Computed values

α-cristobalite SiO$_{2}$(101) with 4.9 single Si-OH groups per nm², reaction O-H* + SiMe3(NC4H8) → O-SiMe2(NC4H8)* + CH4 (first ligand exchange), in-plane supercell area 1.63 nm² by ωB97M-V//r2SCAN+rVV10 (remark: r2SCAN+rVV10 missed its lab check on barriers) -> barrier height referenced to the adsorbed state 1.93 eV, relative energy of the transition state (zero = separated reactants) 0.91 eV, E$_{a}$,rev (from adsorbed products) 2.97 eV
bare Ir(111), reaction Cl* + SiMe3* → SiMe3Cl (ligand's removal by a reducing agent's fragment; following SiMe3Cl → SiMe3* + Cl*; the grafted Si is bonded to one Ir of the surface), 1.02 nm² cell by rev-vdW-DF2//r2SCAN+rVV10 (remark: not checked against measurements) -> reaction barrier 1.37 eV, E$_{a}$,rev (from adsorbed products) 0.83 eV
β-Si3N4(0001) with 6.0 OH and 6.0 NH per nm², reaction O-H* + MoO2Br2 → O-MoO2Br* + HBr, 1.50 nm² cell by ωB97M-V//r2SCAN+rVV10 (remark: r2SCAN+rVV10 missed its lab check on barriers; the slab has a lower form) -> surface reaction barrier starting from the adsorbed state 0.99 eV, ΔE$_{TS}$ (vs. separated reactants) 0.21 eV
Cl-terminated Si(001)-(2×1) under +3.0% in-plane strain, reaction SiCl2(g) + Cl* → SiCl3* (insertion in a surface bond) at a surface Si atom, in-plane supercell area 2.51 nm² by HSE06-D3(BJ)//r2SCAN+rVV10 (remark: not checked against measurements) -> barrier height referenced to the adsorbed state 0.27 eV, relative energy of the transition state (zero = separated reactants) -0.09 eV, reverse reaction barrier 1.83 eV, overall kinetic barrier (largest cumulative energy climb between any state and a later one) 0.27 eV
hydroxylated wurtzite ZnO(0001) surface with a bridging OH density of 5.6 nm⁻², reaction O-H* + Zr(NMe2)4 → O-Zr(NMe2)3* + HNMe2 (first ligand exchange), in-plane supercell area 1.08 nm² by RPBE//r2SCAN+rVV10 (remark: r2SCAN+rVV10 missed its lab check on barriers; other bonds change too; the polar slab has an unscreened field) -> barrier height with respect to the start of the path 0.22 eV, relative energy of the transition state (zero = separated reactants) -0.01 eV, E$_{a}$,rev (from adsorbed products) 0.78 eV, overall energy barrier including desorption (largest rise from any state to a later one) 0.22 eV
fluorinated ($\bar{1}$11)-oriented slab of monoclinic HfO$_{2}$ with 18.3 × 10¹⁴ fluorine atoms per cm², ligand transfer F* + AlH(CH3)2 → H* + AlF(CH3)2, which hands H to a top Hf atom (originally bonded to 5 F and 3 O), 1.31 nm² slab cell by RPBE//r2SCAN+rVV10 (remark: r2SCAN+rVV10 missed its lab check on barriers; a lower path may exist; other bonds change too; the starting site has a lower form; the surface is metastable, as it has a lower form) -> E(TS) − E(adsorbed state) 1.13 eV, apparent activation barrier relative to the separated reactants 0.57 eV, reverse activation barrier relative to the adsorbed products 1.94 eV, overall barrier including desorption (largest rise from any state to a later one) 1.13 eV
H-passivated Si$_{0.5}$Ge$_{0.5}$(001)-(2×1) strained to the Si lattice constant (−2.0%), reaction Ge2H6(g) + H* → GeH3* + GeH4(g) (exchange with a surface group; the molecule's Ge atom gives one of its own H atoms to the leaving group, and takes the surface's) at a surface Si atom, in-plane supercell area 2.36 nm² by HSE06-D3(BJ)//r2SCAN+rVV10 (remark: not checked against measurements; a lower path may exist; one random arrangement of the alloy) -> barrier height referenced to the adsorbed state 1.88 eV, relative energy of the transition state (zero = separated reactants) 1.32 eV, E$_{a}$,rev (from adsorbed products) 1.83 eV, overall energy barrier including desorption (largest rise from any state to a later one) 1.88 eV
otherwise hydrogen-terminated 4H-SiC(0001) surface with steps one bilayer high, reaction NH2* → NH* + H* (decomposition of an adsorbed fragment; the group's H moves to a surface C atom that is two bonds from its site) at two neighbouring atoms of a step's edge (C-NH2 and bare C), in-plane supercell area 2.62 nm² by RPBE//r2SCAN+rVV10 (remark: r2SCAN+rVV10 missed its lab check on barriers; the reference surface relaxed to a lower form) -> reaction barrier 1.07 eV, reverse reaction barrier 1.42 eV
(110) surface of RuAl with 1.0 terrace Cl per nm², etch step *AlCl + *Cl → AlCl2(g) (the Al is an adatom, and takes Cl from the terrace), 1.00 nm² slab cell by r2SCAN+rVV10 (remark: not checked against measurements; a higher saddle may lie on the way; r2SCAN+rVV10's magnetism here may be an artefact) -> activation energy E$_{a}$ 0.48 eV, reverse activation barrier relative to the adsorbed products 0.22 eV
hydroxylated monoclinic ZrO2(-111), with 4.5 bridging OH per nm², reaction O-Zr(NMe2)3* + O3 → O-Zr(NMe2)2(NMeCH2-OOOH)* (oxidant's insertion; following O-H* + Zr(NMe2)4 → O-Zr(NMe2)3* + HNMe2; the grafted Zr is bonded to two O of the surface), 1.33 nm² cell by r2SCAN+rVV10 (remark: not checked against measurements; a higher saddle may lie on the way; a lower path may exist; an electron probably moves on adsorption; one determinant describes ozone poorly; the surface has already gained unpaired spins) -> barrier height referenced to the adsorbed state 1.36 eV
amorphous Al$_{2}$O$_{3}$ film surface with an areal OH density of 7.2/nm², reaction [C2H3O2]* + Mo(C6H6)2 → [C2H3O2]Mo(C6H6)* + C6H6 at a full inhibitor layer of acetic acid (bound by AcOH + OH* → C2H3O2* + H2O; 5.4 per nm²), less one molecule per cell,, in-plane cell area 1.11 nm² by HSE06-D3(BJ)//r2SCAN+rVV10 (remark: not checked against measurements; a lower path may exist; from a constrained structure, not a true saddle; one patch of a glass that a learned potential made; the constraint may raise the top; the reference layer relaxed to a lower form; the slab has a lower form; the true top may be higher) -> surface reaction barrier starting from the adsorbed state 2.62 eV
P2O5-SiO2 glass with an atomic ratio Si:P of 8:1 (model composition Si$_{32}$P$_{4}$O$_{74}$), reaction P=O + NH3 → P(NH2)-OH of one molecule with one P=O bond, averaged over 3 representative bonds by PBE0-D3(BJ) on r2SCAN+rVV10 geometries (remark: barely checked against measurements; the glass is a bond-switching model; probably about 0.2 eV too low, to judge by coupled cluster on molecules; at some sites it includes the molecule's move from another atom, where it may react more easily) -> energy barrier relative to the most stable pre-reaction complex at the bond 1.88 eV
clean TiN (100) facet, reaction HfI4 → HfI3* + I*, in-plane cell area 1.16 nm² by RPBE//r2SCAN+rVV10 (remark: r2SCAN+rVV10 missed its lab check on barriers) -> surface reaction barrier starting from the adsorbed state 0.95 eV, ΔE$_{TS}$ (vs. separated reactants) -0.38 eV
ScF3(100) at its fivefold site, ligand transfer F* + SiCl2(CH3)2 → Cl* + SiFCl(CH3)2, which hands Cl to a top Sc atom (originally bonded to 5 F), 1.62 nm² cell by rev-vdW-DF2//r2SCAN+rVV10 (remark: r2SCAN+rVV10 missed its lab check on barriers) -> E(TS) − E(adsorbed state) 0.69 eV, apparent activation barrier relative to the separated reactants -0.10 eV, reverse activation barrier relative to the adsorbed products 0.76 eV, overall barrier including desorption (largest rise from any state to a later one) 0.69 eV
otherwise H-covered Ge(001)-2×1, reaction SiH2Cl* → SiH* + HCl(g) (elimination from an adsorbed fragment; the group's Cl leaves with one of its own H atoms) at the two atoms of one dimer (Ge-SiH2Cl and Ge-H), 2.56 nm² cell by RPBE//r2SCAN+rVV10 (remark: not checked against measurements) -> barrier height with respect to the start of the path 2.72 eV, E$_{a}$,rev (from adsorbed products) 0.15 eV
H-passivated Si$_{0.75}$Ge$_{0.25}$(001)-2×1, except at the reaction site, reaction SiH2Cl2(g) → SiH2Cl* + Cl* (dissociative adsorption) at the two atoms of one dimer (bare Si and bare Si), in-plane supercell area 2.41 nm² by HSE06-D3(BJ)//r2SCAN+rVV10 with a ωB97M-V cluster correction (remark: r2SCAN+rVV10 missed its lab check on barriers; one random arrangement of the alloy) -> barrier height referenced to the adsorbed state 0.10 eV, relative energy of the transition state (zero = separated reactants) -0.42 eV, reverse reaction barrier 2.07 eV, overall kinetic barrier (largest cumulative energy climb between any state and a later one) 0.10 eV
MgAl$_{2}$O$_{4}$ glass, reaction Al-O + H2O → Al-OH + H-O of one molecule with one Al-O bond, at the bond with the lowest TS energy found by r2SCAN+rVV10 (remark: barely checked against measurements; a learned potential made the glass; probably about 0.2 eV too low, to judge by coupled cluster on molecules; the search is unsure in glasses with a metal; the molecule may have easier ways to react; includes the molecule's move from another atom, where it may react more easily) -> energy barrier relative to the most stable pre-reaction complex at the bond 0.52 eV
bare Cu(111), reaction C2H3O2* + H2 → AcOH + H* at a full inhibitor layer of acetic acid (bound by AcOH → C2H3O2* + ½ H2; 6.7 per nm²), 1.48 nm² cell by r2SCAN+rVV10 (remark: this method missed its lab check on layers' densities and losses; a higher saddle may lie on the way; other bonds change too) -> surface reaction barrier starting from the adsorbed state 0.73 eV, ΔE$_{TS}$ (vs. separated reactants) 0.69 eV
clean W(110) surface, reaction Mo(NMe2)4 → C8H23MoN4* + H* (by C-H scission; Mo(NMe2)4 = tetrakis(dimethylamido)molybdenum), in-plane cell area 1.13 nm² by rev-vdW-DF2//r2SCAN+rVV10 (remark: r2SCAN+rVV10 missed its lab check on barriers; a lower, reacted state exists; other bonds change too; the adsorbed molecule has a nearly broken bond) -> surface reaction barrier starting from the adsorbed state 0.47 eV